At the PET-OMat-S (machine-learned potential) level, AlRu2Nb [Pm-3m] shows a vt (polycrystal) of 3.400 km s⁻¹ and a Debye characteristic temperature from elastic data of 459.0 K.
At the SevenNet-0 (machine-learned potential) level, Cu2CdHfSe4 [Aem2] shows a vt (polycrystal) of 1.217 km s⁻¹ and a Debye characteristic temperature from elastic data of 139.6 K.
According to PBEsol, AuNaSe [Cmme] has a vt (polycrystal) of 1.078 km s⁻¹ and a Debye characteristic temperature from elastic data of 122.3 K.
According to PBEsol, plutonium [I4/mmm] has a vt (polycrystal) of 1.173 km s⁻¹ and a Debye characteristic temperature from elastic data of 145.5 K. In the lab, Pu (alpha, P21/m) shows a transverse speed of sound of 1.49 km/s (298 K). In the lab, Pu (monoclinic, P21/m) shows a Debye temperature of 171 K.
According to PBEsol, Mn2La3N3P2 [I4/mmm] has a vt (polycrystal) of 3.444 km s⁻¹ and a Debye characteristic temperature from elastic data of 461.0 K.
According to SevenNet-0 (machine-learned potential), AlCd2AgS4 [Ama2] has a vt (polycrystal) of 1.738 km s⁻¹ and a Debye characteristic temperature from elastic data of 202.2 K.
At the r2SCAN level, MoV2Ti [Immm] (on the lattice of TiV2Cr) shows a vt (polycrystal) of 2.926 km s⁻¹ and a Debye characteristic temperature from elastic data of 411.7 K.
According to PET-OMat-S (machine-learned potential), AgCu2PTe4 [P1] has a vt (polycrystal) of 1.376 km s⁻¹ and a Debye characteristic temperature from elastic data of 153.2 K.
According to r2SCAN, ordered In0.5Al0.5Sb0.5As0.5 [P3m1] has a vt (polycrystal) of 2.480 km s⁻¹ and a Debye characteristic temperature from elastic data of 267.9 K.
According to PBEsol, TiLiNO [Pmmn] has a vt (polycrystal) of 5.335 km s⁻¹ and a Debye characteristic temperature from elastic data of 844.7 K.
According to PBEsol, Zr2Mn2CSi2 [I4/mmm] has a vt (polycrystal) of 4.348 km s⁻¹ and a Debye characteristic temperature from elastic data of 601.7 K.
At the PET-OMat-S (machine-learned potential) level, InCoZrMg [P4_222] shows a vt (polycrystal) of 2.017 km s⁻¹ and a Debye characteristic temperature from elastic data of 255.8 K.